Simulation summary

At the r²SCAN+rVV10 level, Ni1 Os1 Sb6 (C2/m) (face: (1 0 -1)) shows a (10−1) surface energy (lowest-energy termination) of 0.64 J/m² and a (10−1) work function for the energetically most favorable termination of 4.54 eV.

According to DFT-r2SCAN, Ca13Al14 (C2/m) (face: (1 0 -1)) has a (10−1) surface energy (lowest-energy termination) of 0.67 J/m² and a (10−1) work function for the energetically most favorable termination of 2.86 eV.